Computed values

| Formula | Symmetry | System | Theory | Remark | Result |
|---|---|---|---|---|---|
| Zn4Pd2Pt3(11-20) slab | P-3m1 | 8.5 Å thick layer | BLYP | - | density of states within about 0.2 eV of the Fermi level 0.313 states/eV per atom |
| Al4Ni2RhIr(11-20) slab | R-3m | 6.2 Å thick layer | HSE06 hybrid DFT | - | density of states within about 0.2 eV of the Fermi level 0.342 states/eV per atom |
| W8V(100) slab | I4/mmm | 14.1 Å thick layer | DFT (PBEsol) | - | density of states within about 0.2 eV of the Fermi level 0.746 states/eV per atom |
| ZnPtSr2(100) slab | P21/m | 17.3 Å thick layer | DFT (PBEsol) | - | density of states within about 0.2 eV of the Fermi level 0.516 states/eV per atom |
| CoIr(10-11) slab | P-3m1 | 8.8 Å thick layer | HSE06 hybrid DFT | - | density of states within about 0.2 eV of the Fermi level 0.476 states/eV per atom; spin polarisation near the Fermi level 7.65 %; largest spin moment on one atom 2.226 μB |
| Al(001) slab | Fm-3m | 12.0 Å thick layer | DFT (PBEsol) | - | density of states within about 0.2 eV of the Fermi level 0.436 states/eV per atom |
| hexagonal close-packed Sn | - | - | rVV10 | - | density of states within about 0.2 eV of the Fermi level 0.523 states/eV per atom; mean Fermi velocity 12.09 10⁵ m/s |
| PtLaGe3(100) slab | I4mm | 6.7 Å thick layer | r2SCAN meta-GGA | - | density of states within about 0.2 eV of the Fermi level 0.501 states/eV per atom |
| NiYSiN | - | (100) slab, film thickness ~7 Å, plane indexed on the ordered lattice, Fe replacing the outermost Ni atoms | DFT (PBEsol) | - | density of states within about 0.2 eV of the Fermi level 0.563 states/eV per atom; spin polarisation near the Fermi level -13.14 %; largest spin moment on one atom 1.752 μB |
| BiNiTe(110) slab | Pmn21 | 12.7 Å thick layer | rVV10 | - | density of states within about 0.2 eV of the Fermi level 0.606 states/eV per atom |
| GaCoRhFe(110) slab | F-43m | 8.2 Å thick layer | HISS | doubtful: the cells may be in different spin or electronic states, so their differences needn't come from the stated change | density of states within about 0.2 eV of the Fermi level 0.259 states/eV per atom; spin polarisation near the Fermi level 19.71 %; largest spin moment on one atom 3.493 μB |
| FeTaB4(11-20) slab | P6/mmm | 9.3 Å thick layer | r2SCAN meta-GGA | doubtful: the cells may be in different spin or electronic states, so their differences needn't come from the stated change | density of states within about 0.2 eV of the Fermi level 0.463 states/eV per atom |
| ScIBr | P21/m | free-standing 2D crystal, thickness 1 layer | HSE06+D3(BJ) | doubtful: the cells may differ in a second way, such as a distortion that only some of them made, so their differences needn't come from the stated change | density of states within about 0.2 eV of the Fermi level 0.555 states/eV per atom |
| Ag4Sr(100) slab | I4/mmm | 4.3 Å thick layer | DFT-LDA | doubtful | density of states within about 0.2 eV of the Fermi level 0.204 states/eV per atom |
| Nb2VAu | P4/mmm | - | DFT (PBEsol) | - | density of states within about 0.2 eV of the Fermi level 0.893 states/eV per atom; mean Fermi velocity 3.838 10⁵ m/s |
| Al4Fe5Si(101) slab | P4/mmm | 5.5 Å thick layer | r2SCAN meta-GGA | - | density of states within about 0.2 eV of the Fermi level 0.528 states/eV per atom; spin polarisation near the Fermi level -31.78 %; largest spin moment on one atom 2.931 μB |
| RhMg2Sr(001) slab | Cmcm | 16.0 Å thick layer | SOGGA | - | density of states within about 0.2 eV of the Fermi level 0.494 states/eV per atom |
| Y2Ge3 | Immm | - | BEEF-vdW | - | density of states within about 0.2 eV of the Fermi level 0.373 states/eV per atom |
| GaMn3(10-10) slab | P63/mmc | 8.8 Å thick layer | HSE12s | not the ground state | density of states within about 0.2 eV of the Fermi level 0.436 states/eV per atom; spin polarisation near the Fermi level -19.40 %; largest spin moment on one atom 4.121 μB |
| AlCo2Ta2(100) slab | P4/mbm | 13.6 Å thick layer | DFT-LDA | - | density of states within about 0.2 eV of the Fermi level 0.783 states/eV per atom |
| Au6PdMg2(010) slab | C2/m | 7.9 Å thick layer | DFT-LDA | doubtful | density of states within about 0.2 eV of the Fermi level 0.356 states/eV per atom |
| SnNi2Tb2 | P4/mbm | - | v2-sregTM | - | density of states within about 0.2 eV of the Fermi level 1.634 states/eV per atom; spin polarisation near the Fermi level -59.32 %; largest spin moment on one atom 5.825 μB |
| ordered W0.5Mo0.5(100) slab | P4/nmm | 6.7 Å thick layer | r2SCAN meta-GGA | - | density of states within about 0.2 eV of the Fermi level 0.800 states/eV per atom |
| Sn2Ir2Zn(11-20) slab | P-3m1 | 8.7 Å thick layer | r2SCAN meta-GGA | - | density of states within about 0.2 eV of the Fermi level 0.460 states/eV per atom |